First-principles data

formula	system	method	remark	EB(Ir 4f7/2) (EF = 0, calibrated to one experimental line) [eV]	Ir 4f7/2 core-level shift with respect to the substrate line [eV]	Ir 4f7/2 BE shift from the substrate line (initial-state part only) [eV]	final-state term of ΔEB(Ir 4f7/2) relative to the substrate peak [eV]
clean (111) surface of iridium	surface Ir atom (bonded to 9 Ir, and to F of the adsorbate; level with the adsorbate-free surface's top heavy atom; one of 2 alike) beside reacted F2 (split into 2 × F (on Ir)), coverage = 0.98/nm2	r2SCAN ΔSCF on r2SCAN+rVV10 geometries	its lab check passed, but had no case like this; other products may be lower	60.94	0.13	0.15	-0.02